Al6Co2CuNi3 (Cm, No. 8), -4.5% uniaxial strain along [001] by r2SCAN+rVV10 → near-Fermi-level density of states (DOS, window half-width ≈ 0.4 eV) 0.467 states/eV per atom